Relaxed structures from a DFT study of these cases:
- RuO4 adsorbed on Cu(100), with half a layer of Cl in fourfold hollows (c(2×2))
- the reaction RuO4 → RuO3* + O* on Cu(100), with half a layer of Cl in fourfold hollows (c(2×2))
- the reaction RuO4 → RuO3(Cl)* + O* (insertion of its Ru=O into the surface's bond to Cl, with what it took from the surface in brackets, in which further bonds part too) on Cu(100), with half a layer of Cl in fourfold hollows (c(2×2))

They can include metastable forms and reference structures, such as a clean host or a free molecule. Learned potentials proposed many of the starting structures, and made any amorphous part.

A slab (Cl8Cu64O4Ru), relaxed in r2SCAN+rVV10 with the first 32 atoms held:
77
Lattice="10.07 0 0 0 10.07 0 0 0 25" pbc="T T F"
Cu 1.259 1.259 6
Cu 3.776 1.259 6
Cu 6.294 1.259 6
Cu 8.811 1.259 6
Cu 1.259 3.776 6
Cu 3.776 3.776 6
Cu 6.294 3.776 6
Cu 8.811 3.776 6
Cu 1.259 6.294 6
Cu 3.776 6.294 6
Cu 6.294 6.294 6
Cu 8.811 6.294 6
Cu 1.259 8.811 6
Cu 3.776 8.811 6
Cu 6.294 8.811 6
Cu 8.811 8.811 6
Cu 0 0 7.78
Cu 2.518 0 7.78
Cu 5.035 0 7.78
Cu 7.552 0 7.78
Cu 0 2.518 7.78
Cu 2.518 2.518 7.78
Cu 5.035 2.518 7.78
Cu 7.552 2.518 7.78
Cu 0 5.035 7.78
Cu 2.518 5.035 7.78
Cu 5.035 5.035 7.78
Cu 7.552 5.035 7.78
Cu 0 7.552 7.78
Cu 2.518 7.552 7.78
Cu 5.035 7.552 7.78
Cu 7.552 7.552 7.78
Cu 1.258 1.258 9.58
Cu 3.777 1.259 9.57
Cu 6.294 1.258 9.578
Cu 8.813 1.259 9.571
Cu 1.256 3.776 9.569
Cu 3.776 3.777 9.578
Cu 6.294 3.776 9.572
Cu 8.81 3.776 9.581
Cu 1.257 6.295 9.579
Cu 3.777 6.296 9.57
Cu 6.294 6.294 9.582
Cu 8.81 6.293 9.572
Cu 1.26 8.812 9.571
Cu 3.777 8.812 9.581
Cu 6.294 8.809 9.571
Cu 8.813 8.81 9.58
Cu 0.002 0 11.367
Cu 2.52 0.001 11.367
Cu 5.035 -0.001 11.364
Cu 0 2.517 11.366
Cu 2.515 2.516 11.359
Cu 5.035 2.518 11.362
Cu 7.553 2.517 11.366
Cu 2.512 5.041 11.354
Cu 5.035 5.037 11.362
Cu 7.55 5.033 11.371
Cu 10.068 5.035 11.365
Cu 7.553 7.549 11.368
Cu 0 7.552 11.364
Cu 2.519 7.556 11.366
Cu 5.036 7.553 11.368
Cu 7.556 10.066 11.358
Cl 1.265 1.259 13.013
Cl 6.301 1.251 12.992
Cl 3.757 3.788 12.99
Cl 8.82 3.775 13.005
Cl 1.258 6.299 13.01
Cl 6.289 6.288 13.014
Cl 3.78 8.814 13.013
Cl 8.812 8.81 13.013
O 6.331 3.599 15.131
O 4.387 1.688 15.488
Ru 5.097 3.068 16.158
O 3.939 4.282 16.327
O 5.746 2.691 17.666

A slab (Cl8Cu64O4Ru), relaxed in r2SCAN+rVV10 with the first 32 atoms held:
77
Lattice="10.07 0 0 0 10.07 0 0 0 25" pbc="T T F"
Cu 1.259 1.259 6
Cu 3.776 1.259 6
Cu 6.294 1.259 6
Cu 8.811 1.259 6
Cu 1.259 3.776 6
Cu 3.776 3.776 6
Cu 6.294 3.776 6
Cu 8.811 3.776 6
Cu 1.259 6.294 6
Cu 3.776 6.294 6
Cu 6.294 6.294 6
Cu 8.811 6.294 6
Cu 1.259 8.811 6
Cu 3.776 8.811 6
Cu 6.294 8.811 6
Cu 8.811 8.811 6
Cu 0 0 7.78
Cu 2.518 0 7.78
Cu 5.035 0 7.78
Cu 7.552 0 7.78
Cu 0 2.518 7.78
Cu 2.518 2.518 7.78
Cu 5.035 2.518 7.78
Cu 7.552 2.518 7.78
Cu 0 5.035 7.78
Cu 2.518 5.035 7.78
Cu 5.035 5.035 7.78
Cu 7.552 5.035 7.78
Cu 0 7.552 7.78
Cu 2.518 7.552 7.78
Cu 5.035 7.552 7.78
Cu 7.552 7.552 7.78
Cu 1.26 1.257 9.58
Cu 3.776 1.26 9.572
Cu 6.294 1.26 9.581
Cu 8.811 1.257 9.57
Cu 1.261 3.777 9.57
Cu 3.776 3.776 9.581
Cu 6.292 3.776 9.571
Cu 8.811 3.777 9.578
Cu 1.259 6.294 9.581
Cu 3.774 6.294 9.57
Cu 6.293 6.294 9.578
Cu 8.811 6.294 9.57
Cu 1.257 8.811 9.571
Cu 3.775 8.813 9.58
Cu 6.294 8.813 9.57
Cu 8.812 8.811 9.58
Cu 2.518 0 11.364
Cu 5.036 0.003 11.366
Cu 7.553 0 11.366
Cu 0.003 2.514 11.357
Cu 2.519 2.518 11.367
Cu 5.037 2.519 11.369
Cu 7.552 2.516 11.364
Cu 0.001 5.036 11.364
Cu 2.517 5.036 11.367
Cu 5.033 5.034 11.362
Cu 7.552 5.035 11.361
Cu 2.515 7.552 11.366
Cu 5.03 7.558 11.355
Cu 7.554 7.554 11.36
Cu 10.068 7.551 11.368
Cu -0.001 10.067 11.365
Cl 1.26 1.257 13.013
Cl 6.295 1.259 13.009
Cl 3.778 3.778 13.013
Cl 8.823 3.765 12.989
Cl 1.257 6.293 13.01
Cl 6.281 6.307 12.993
Cl 3.774 8.814 13.01
Cl 8.809 8.809 13.012
O 6.68 3.921 15.298
O 8.623 5.868 15.334
Ru 7.305 5.224 16.176
O 6.117 6.406 16.364
O 7.814 4.689 17.69

A slab (Cl8Cu64O4Ru), relaxed in r2SCAN+rVV10 with the first 32 atoms held:
77
Lattice="10.07 0 0 0 10.07 0 0 0 25" pbc="T T F"
Cu 1.259 1.259 6
Cu 3.776 1.259 6
Cu 6.294 1.259 6
Cu 8.811 1.259 6
Cu 1.259 3.776 6
Cu 3.776 3.776 6
Cu 6.294 3.776 6
Cu 8.811 3.776 6
Cu 1.259 6.294 6
Cu 3.776 6.294 6
Cu 6.294 6.294 6
Cu 8.811 6.294 6
Cu 1.259 8.811 6
Cu 3.776 8.811 6
Cu 6.294 8.811 6
Cu 8.811 8.811 6
Cu 0 0 7.78
Cu 2.518 0 7.78
Cu 5.035 0 7.78
Cu 7.552 0 7.78
Cu 0 2.518 7.78
Cu 2.518 2.518 7.78
Cu 5.035 2.518 7.78
Cu 7.552 2.518 7.78
Cu 0 5.035 7.78
Cu 2.518 5.035 7.78
Cu 5.035 5.035 7.78
Cu 7.552 5.035 7.78
Cu 0 7.552 7.78
Cu 2.518 7.552 7.78
Cu 5.035 7.552 7.78
Cu 7.552 7.552 7.78
Cu 6.295 8.811 9.54
Cu 1.251 1.256 9.59
Cu 3.768 1.268 9.563
Cu 6.295 1.266 9.564
Cu 8.822 1.258 9.575
Cu 1.251 3.776 9.566
Cu 3.79 3.777 9.579
Cu 6.311 3.776 9.578
Cu 8.814 3.776 9.604
Cu 1.251 6.296 9.59
Cu 3.768 6.285 9.564
Cu 6.295 6.287 9.564
Cu 8.822 6.294 9.575
Cu 1.25 8.811 9.564
Cu 3.761 8.811 9.557
Cu 8.814 8.811 9.581
Cu 5.017 0.003 11.306
Cu 7.534 0.001 11.34
Cu 5.018 7.55 11.307
Cu 7.534 7.551 11.341
Cu 2.526 0.01 11.363
Cu 2.566 2.475 11.352
Cu 5.049 2.507 11.368
Cu 7.554 2.527 11.374
Cu 10.043 2.482 11.416
Cu 5.049 5.046 11.369
Cu 7.554 5.025 11.374
Cu 2.566 5.078 11.353
Cu 10.042 5.07 11.415
Cu 2.526 7.543 11.362
Cu 10.062 7.554 11.385
Cu 10.061 10.068 11.385
Cl 1.393 3.776 12.843
Cl 3.91 8.812 12.948
Cl 6.21 1.073 12.981
O 8.73 2.464 12.954
O 8.73 5.088 12.952
Cl 6.208 6.479 12.982
Cl 8.652 8.81 12.97
Cl 4.409 3.775 13.14
Cl 1.283 0.647 13.156
Cl 1.285 6.904 13.156
Ru 8.55 3.777 14.21
O 6.963 3.776 14.765
O 9.821 3.777 15.309

A slab (Cl8Cu64O4Ru), relaxed in r2SCAN+rVV10 with the first 32 atoms held:
77
Lattice="10.07 0 0 0 10.07 0 0 0 25" pbc="T T F"
Cu 1.259 1.259 6
Cu 3.776 1.259 6
Cu 6.294 1.259 6
Cu 8.811 1.259 6
Cu 1.259 3.776 6
Cu 3.776 3.776 6
Cu 6.294 3.776 6
Cu 8.811 3.776 6
Cu 1.259 6.294 6
Cu 3.776 6.294 6
Cu 6.294 6.294 6
Cu 8.811 6.294 6
Cu 1.259 8.811 6
Cu 3.776 8.811 6
Cu 6.294 8.811 6
Cu 8.811 8.811 6
Cu 0 0 7.78
Cu 2.518 0 7.78
Cu 5.035 0 7.78
Cu 7.552 0 7.78
Cu 0 2.518 7.78
Cu 2.518 2.518 7.78
Cu 5.035 2.518 7.78
Cu 7.552 2.518 7.78
Cu 0 5.035 7.78
Cu 2.518 5.035 7.78
Cu 5.035 5.035 7.78
Cu 7.552 5.035 7.78
Cu 0 7.552 7.78
Cu 2.518 7.552 7.78
Cu 5.035 7.552 7.78
Cu 7.552 7.552 7.78
Cu 1.259 1.24 9.598
Cu 3.761 1.247 9.571
Cu 8.827 1.247 9.571
Cu 6.294 1.262 9.56
Cu 1.259 3.758 9.567
Cu 3.774 3.775 9.568
Cu 6.293 3.797 9.552
Cu 8.813 3.775 9.568
Cu 1.259 6.271 9.574
Cu 3.776 6.298 9.579
Cu 6.294 6.312 9.585
Cu 8.811 6.297 9.578
Cu 1.259 8.825 9.563
Cu 3.783 8.822 9.585
Cu 6.294 8.812 9.57
Cu 8.805 8.821 9.585
Cu 5.037 0.041 11.347
Cu 7.552 0.04 11.347
Cu 5.034 2.538 11.32
Cu 7.553 2.537 11.32
Cu 2.551 7.512 11.317
Cu 10.037 7.512 11.315
Cu 2.53 2.499 11.361
Cu 10.057 2.499 11.36
Cu 2.532 5.028 11.366
Cu 10.054 5.028 11.365
Cu 5.024 5.052 11.359
Cu 7.563 5.052 11.359
Cu 5.02 7.56 11.397
Cu 7.568 7.56 11.397
Cu 2.543 10.042 11.441
Cu 10.045 10.042 11.443
O 1.257 5.266 12.866
Cl 1.259 1.386 13.011
Cl 6.292 1.474 12.974
Cl 3.845 3.726 13.005
Cl 8.74 3.724 13.004
Cl 6.294 6.168 13.002
Cl 1.257 8.214 13.027
Cl 4.312 8.923 13.127
Cl 8.273 8.924 13.129
Ru 1.251 5.298 14.655
O 1.251 3.707 15.225
O 2.644 6.111 15.166
O 9.926 6.111 15.157

A slab (Cl8Cu64O4Ru), relaxed in r2SCAN+rVV10 with the first 32 atoms held:
77
Lattice="10.07 0 0 0 10.07 0 0 0 25" pbc="T T F"
Cu 1.259 1.259 6
Cu 3.776 1.259 6
Cu 6.294 1.259 6
Cu 8.811 1.259 6
Cu 1.259 3.776 6
Cu 3.776 3.776 6
Cu 6.294 3.776 6
Cu 8.811 3.776 6
Cu 1.259 6.294 6
Cu 3.776 6.294 6
Cu 6.294 6.294 6
Cu 8.811 6.294 6
Cu 1.259 8.811 6
Cu 3.776 8.811 6
Cu 6.294 8.811 6
Cu 8.811 8.811 6
Cu 0 0 7.78
Cu 2.518 0 7.78
Cu 5.035 0 7.78
Cu 7.552 0 7.78
Cu 0 2.518 7.78
Cu 2.518 2.518 7.78
Cu 5.035 2.518 7.78
Cu 7.552 2.518 7.78
Cu 0 5.035 7.78
Cu 2.518 5.035 7.78
Cu 5.035 5.035 7.78
Cu 7.552 5.035 7.78
Cu 0 7.552 7.78
Cu 2.518 7.552 7.78
Cu 5.035 7.552 7.78
Cu 7.552 7.552 7.78
Cu 1.26 1.258 9.58
Cu 3.777 1.26 9.572
Cu 6.294 1.26 9.581
Cu 8.811 1.259 9.571
Cu 1.26 3.776 9.572
Cu 3.776 3.775 9.581
Cu 6.294 3.775 9.571
Cu 8.813 3.776 9.58
Cu 1.258 6.293 9.581
Cu 3.773 6.293 9.57
Cu 6.293 6.293 9.576
Cu 8.813 6.293 9.57
Cu 1.258 8.811 9.571
Cu 3.774 8.813 9.579
Cu 6.293 8.814 9.568
Cu 8.811 8.812 9.579
Cu 2.517 0 11.365
Cu 5.034 0.001 11.364
Cu 7.554 -0.001 11.366
Cu 0.002 2.516 11.363
Cu 2.52 2.518 11.367
Cu 5.036 2.519 11.37
Cu 7.553 2.518 11.367
Cu 0.001 5.035 11.366
Cu 2.519 5.034 11.368
Cu 5.034 5.033 11.36
Cu 7.553 5.035 11.361
Cu 2.513 7.552 11.366
Cu 5.028 7.557 11.354
Cu 7.554 7.555 11.356
Cu 10.068 7.552 11.366
Cu 0 10.069 11.365
Cl 6.295 1.241 13.002
Cl 1.259 1.264 13.013
Cl 3.784 3.781 13.012
Cl 8.81 3.771 13.001
Cl 1.256 6.286 13.012
Cl 6.286 6.318 12.987
Cl 3.768 8.81 13.011
Cl 8.817 8.806 13.013
O 6.406 3.688 15.114
O 8.292 5.637 15.567
Ru 6.872 4.935 16.157
O 5.65 6.095 16.233
O 7.151 4.307 17.695

A slab (Cl8Cu64O4Ru), relaxed in r2SCAN+rVV10 with the first 32 atoms held:
77
Lattice="10.07 0 0 0 10.07 0 0 0 25" pbc="T T F"
Cu 1.259 1.259 6
Cu 3.776 1.259 6
Cu 6.294 1.259 6
Cu 8.811 1.259 6
Cu 1.259 3.776 6
Cu 3.776 3.776 6
Cu 6.294 3.776 6
Cu 8.811 3.776 6
Cu 1.259 6.294 6
Cu 3.776 6.294 6
Cu 6.294 6.294 6
Cu 8.811 6.294 6
Cu 1.259 8.811 6
Cu 3.776 8.811 6
Cu 6.294 8.811 6
Cu 8.811 8.811 6
Cu 0 0 7.78
Cu 2.518 0 7.78
Cu 5.035 0 7.78
Cu 7.552 0 7.78
Cu 0 2.518 7.78
Cu 2.518 2.518 7.78
Cu 5.035 2.518 7.78
Cu 7.552 2.518 7.78
Cu 0 5.035 7.78
Cu 2.518 5.035 7.78
Cu 5.035 5.035 7.78
Cu 7.552 5.035 7.78
Cu 0 7.552 7.78
Cu 2.518 7.552 7.78
Cu 5.035 7.552 7.78
Cu 7.552 7.552 7.78
Cu 1.249 1.254 9.585
Cu 3.772 1.26 9.579
Cu 6.294 1.261 9.568
Cu 8.822 1.274 9.569
Cu 1.247 3.776 9.565
Cu 3.8 3.776 9.577
Cu 6.311 3.776 9.569
Cu 8.83 3.777 9.598
Cu 1.25 6.299 9.585
Cu 3.773 6.293 9.579
Cu 6.295 6.292 9.568
Cu 8.823 6.278 9.57
Cu 1.258 8.811 9.568
Cu 3.758 8.811 9.585
Cu 6.272 8.811 9.551
Cu 8.808 8.811 9.559
Cu 7.533 0 11.318
Cu 2.556 2.485 11.322
Cu 2.558 5.067 11.319
Cu 7.534 7.553 11.319
Cu 10.031 7.554 11.344
Cu 10.03 10.068 11.345
Cu 2.51 0.015 11.395
Cu 5.018 0.01 11.359
Cu 0.027 2.491 11.439
Cu 5.041 2.501 11.368
Cu 7.571 2.505 11.361
Cu 7.572 5.048 11.362
Cu 0.029 5.061 11.441
Cu 5.042 5.052 11.367
Cu 2.51 7.537 11.396
Cu 5.019 7.542 11.36
O 4.835 3.777 12.869
Cl 6.349 1.183 13.004
Cl 1.887 3.78 13.042
Cl 8.699 3.775 13.009
Cl 6.354 6.371 13.005
Cl 3.898 8.811 13.001
Cl 8.606 8.815 12.972
Cl 1.147 0.734 13.123
Cl 1.143 6.824 13.125
Ru 4.798 3.777 14.658
O 3.983 2.385 15.165
O 6.389 3.775 15.228
O 3.988 5.172 15.166

A slab (Cl8Cu64O4Ru), relaxed in r2SCAN+rVV10 with the first 32 atoms held:
77
Lattice="10.07 0 0 0 10.07 0 0 0 25" pbc="T T F"
Cu 1.259 1.259 6
Cu 3.776 1.259 6
Cu 6.294 1.259 6
Cu 8.811 1.259 6
Cu 1.259 3.776 6
Cu 3.776 3.776 6
Cu 6.294 3.776 6
Cu 8.811 3.776 6
Cu 1.259 6.294 6
Cu 3.776 6.294 6
Cu 6.294 6.294 6
Cu 8.811 6.294 6
Cu 1.259 8.811 6
Cu 3.776 8.811 6
Cu 6.294 8.811 6
Cu 8.811 8.811 6
Cu 0 0 7.78
Cu 2.518 0 7.78
Cu 5.035 0 7.78
Cu 7.552 0 7.78
Cu 0 2.518 7.78
Cu 2.518 2.518 7.78
Cu 5.035 2.518 7.78
Cu 7.552 2.518 7.78
Cu 0 5.035 7.78
Cu 2.518 5.035 7.78
Cu 5.035 5.035 7.78
Cu 7.552 5.035 7.78
Cu 0 7.552 7.78
Cu 2.518 7.552 7.78
Cu 5.035 7.552 7.78
Cu 7.552 7.552 7.78
Cu 3.774 1.249 9.575
Cu 1.262 1.257 9.58
Cu 6.291 1.259 9.577
Cu 8.813 1.275 9.562
Cu 3.777 3.741 9.562
Cu 1.253 3.764 9.575
Cu 6.313 3.767 9.563
Cu 8.819 3.793 9.583
Cu 1.236 6.286 9.578
Cu 3.772 6.287 9.582
Cu 6.318 6.3 9.576
Cu 8.81 6.3 9.57
Cu 1.252 8.822 9.565
Cu 3.772 8.823 9.582
Cu 6.292 8.821 9.57
Cu 8.804 8.819 9.569
Cu 7.543 0.018 11.344
Cu 10.038 7.595 11.344
Cu 5.042 0.003 11.381
Cu 10.066 0.021 11.353
Cu 0.014 2.543 11.372
Cu 2.508 2.478 11.388
Cu 5.044 2.505 11.359
Cu 7.555 2.54 11.364
Cu 2.432 4.879 11.412
Cu 5.143 4.927 11.363
Cu 7.572 5.04 11.381
Cu 0.004 5.055 11.392
Cu 2.422 7.606 11.386
Cu 5.106 7.621 11.399
Cu 7.55 7.574 11.375
Cu 2.512 10.05 11.384
O 3.766 6.213 11.705
O 3.784 3.402 12.638
Cl 1.217 1.222 13.003
Cl 6.359 1.314 13.019
Cl 8.842 3.733 13.015
Cl 0.966 6.45 13.048
Cl 8.762 8.942 13
Cl 6.55 6.311 13.064
Cl 3.813 9.004 13.06
Ru 4.034 3.156 14.52
O 3.903 1.529 14.896
Cl 2.036 4.045 14.922
O 5.225 4.245 14.972

A slab (Cl8Cu64O4Ru), relaxed in r2SCAN+rVV10 with the first 32 atoms held:
77
Lattice="10.07 0 0 0 10.07 0 0 0 25" pbc="T T F"
Cu 1.259 1.259 6
Cu 3.776 1.259 6
Cu 6.294 1.259 6
Cu 8.811 1.259 6
Cu 1.259 3.776 6
Cu 3.776 3.776 6
Cu 6.294 3.776 6
Cu 8.811 3.776 6
Cu 1.259 6.294 6
Cu 3.776 6.294 6
Cu 6.294 6.294 6
Cu 8.811 6.294 6
Cu 1.259 8.811 6
Cu 3.776 8.811 6
Cu 6.294 8.811 6
Cu 8.811 8.811 6
Cu 0 0 7.78
Cu 2.518 0 7.78
Cu 5.035 0 7.78
Cu 7.552 0 7.78
Cu 0 2.518 7.78
Cu 2.518 2.518 7.78
Cu 5.035 2.518 7.78
Cu 7.552 2.518 7.78
Cu 0 5.035 7.78
Cu 2.518 5.035 7.78
Cu 5.035 5.035 7.78
Cu 7.552 5.035 7.78
Cu 0 7.552 7.78
Cu 2.518 7.552 7.78
Cu 5.035 7.552 7.78
Cu 7.552 7.552 7.78
Cu 6.285 3.776 9.527
Cu 6.267 1.237 9.567
Cu 8.825 1.223 9.551
Cu 1.264 1.268 9.574
Cu 3.78 1.283 9.586
Cu 1.279 3.776 9.602
Cu 3.802 3.776 9.622
Cu 8.88 3.776 9.557
Cu 1.264 6.285 9.575
Cu 3.78 6.27 9.586
Cu 6.267 6.316 9.568
Cu 8.825 6.329 9.552
Cu 1.227 8.811 9.552
Cu 3.762 8.811 9.559
Cu 6.283 8.811 9.578
Cu 8.78 8.811 9.599
Cu 7.597 2.443 11.204
Cu 7.597 5.109 11.204
Cu 2.482 0.004 11.327
Cu 2.482 7.548 11.327
Cu 4.972 10.061 11.35
Cu 7.495 0.005 11.426
Cu 0.029 2.526 11.397
Cu 2.552 2.513 11.399
Cu 0.029 5.027 11.398
Cu 2.552 5.04 11.399
Cu 7.495 7.547 11.426
Cu 4.971 7.561 11.35
Cu 10.051 7.559 11.368
Cu 10.052 10.064 11.368
Cu 5.066 2.475 11.492
Cu 5.066 5.077 11.492
O 6.48 3.776 12.125
O 8.702 2.403 12.817
O 8.701 5.15 12.817
Cl 1.295 1.206 12.984
Cl 1.295 6.346 12.984
Cl 3.534 8.811 12.974
Cl 8.841 8.811 12.99
Cl 6.054 0.825 13.143
Cl 3.551 3.776 13.097
Cl 6.054 6.728 13.144
Ru 8.068 3.776 13.857
O 6.754 3.774 14.872
Cl 9.827 3.776 15.25
